First-principles data

tetragonal B2Ir5Mg2Ti (P4/mbm), r2SCAN structure; r2SCAN with spin–orbit coupling + Boltzmann transport with a constant mean free path (remark: the same calculation in r2SCAN missed its lab check; the mean Hall coefficient's sign depends on the scattering that is assumed; so anisotropic that a polycrystal's value can lie far from the mean); low-field Hall coefficient R0 for H ∥ a at T = 295 K: 7.54 ×10⁻¹⁰ m³/C; ordinary weak-field Hall coefficient at 295 K with the field along the c axis (negative for electron-like carriers): -8.63 ×10⁻¹⁰ m³/C; orientation-averaged normal Hall coefficient at 295 K (low field, negative for n-type conduction): 2.15 ×10⁻¹⁰ m³/C
cubic Cu2GeLi (Fm-3m), r2SCAN structure; LAK + Boltzmann transport with a constant relaxation time (remark: the same calculation in r2SCAN missed its lab check on Hall coefficients for a constant mean free path); ordinary low-field Hall coefficient RH at 295 K (negative for electrons): 1.33 ×10⁻¹⁰ m³/C